reaction 2 [AlI3]2(g) + 1/2 [ScI3]2(g) + 6 H2(g) → Al3Sc(s) + AlI3(g) + 12 HI(g); CCSD(T) with measured sublimation enthalpies and rev-vdW-DF2's formation energy of the solid; reaction enthalpy at 298 K 13.80 eV
reaction WO2Cl2(g) + CH3OH(g) → W(s) + CO2(g) + 2 HCl(g) + H2O(g); CCSD(T) with measured sublimation enthalpies; reaction enthalpy at 298 K 1.01 eV
the reaction MoCp2Cl2(g) + SiH4(g) → Mo(s) + 2 CpH(g) + SiCl2(g) + H2(g); ωB97M(2) with measured sublimation enthalpies (remark: the same calculation in ωB97M-V missed its lab check); reaction enthalpy at 298 K 1.18 eV
the reaction Ti(CH3)Cl3(g) + Si2Cl6(g) + 5 H2(g) → TiSi2(s) + CH4(g) + 9 HCl(g); CCSD(T) with measured sublimation enthalpies and rev-vdW-DF2's formation energy of the solid; reaction enthalpy at 298 K 4.93 eV
reaction Ni(dmap)2(g) + 2 Al(CH3)3(g) → Ni(s) + 2 Al(dmap)(CH3)2(g) + C2H2(g) + 2 H2(g), dmap: 1-dimethylamino-2-propoxide; ωB97M-V with measured sublimation enthalpies (remark: this method missed its lab check); reaction enthalpy at 298 K -1.52 eV
reaction 6 AlH3(N(CH3)3)(g) + RhF6(g) → Rh(s) + 6 AlF(g) + 6 N(CH3)3(g) + 9 H2(g); CCSD(T) with measured sublimation enthalpies; reaction enthalpy at 298 K -9.46 eV
reaction Ni(iPr-dad)2(g) + 1/2 Si2Cl6(g) + 7/2 H2(g) → NiSi(s) + 4 CH3CCH(g) + 2 C2H4(g) + 3 HCl(g) + 4 NH3(g), iPr-dad: 1,4-diisopropyl-1,4-diazabutadiene; ωB97M-V with measured sublimation enthalpies and rev-vdW-DF2's formation energy of the solid (remark: this method missed its lab check); reaction enthalpy at 298 K 7.78 eV
reaction Ru(hfac)2(CO)2(g) + 11 Zn(C2H5)2(g) → Ru(s) + 11 Zn(g) + 25 C2H4(g) + 6 CO(g) + 12 HF(g), hfac: hexafluoroacetylacetonate; ωB97M-V with measured sublimation enthalpies (remark: this method missed its lab check); reaction enthalpy at 298 K 20.29 eV
reaction Sc(acac)3(g) + SiH2I2(g) → ScSi(s) + 9/2 C2H2(g) + 6 CO(g) + 7 H2(g) + 2 I(g), acac: acetylacetonate; ωB97M(2) with measured sublimation enthalpies and rev-vdW-DF2's formation energy of the solid (remark: the same calculation in ωB97M-V missed its lab check); reaction enthalpy at 298 K 24.20 eV